{"compound": "gas-phase ligand-exchange reaction ScBr3 + Al(C2H5)3 → Sc(C2H5)Br2 + Al(C2H5)2Br", "method": "ωB97X-D3(BJ)", "Sc-C distance (new bond in the first product) [Å]": 2.11, "Sc-C Mayer bond order (new bond in the first product)": 1.02, "Hirshfeld charge on the Sc in the first product [e]": 0.55, "Al-Br distance (new bond in the second product) [Å]": 2.27, "Al-Br Mayer bond order (new bond in the second product)": 1.12, "Hirshfeld charge on the Al in the second product [e]": 0.54}
{"compound": "gas-phase protolysis Sc(Me-amd)Cp2 + HCOOH → Sc(Me-amd)(HCOO)Cp + CpH", "system": "Me-amd: N,N'-dimethylacetamidinate", "method": "ωB97X-D3(BJ)", "Sc-C distance (reacting bond in the first reactant) [Å]": 2.47, "Sc-C Mayer bond order (reacting bond in the first reactant)": 1.74, "Hirshfeld charge on the Sc in the first reactant [e]": 0.42, "H-O distance (reacting bond in the second reactant) [Å]": 0.97, "H-O Mayer bond order (reacting bond in the second reactant)": 0.95}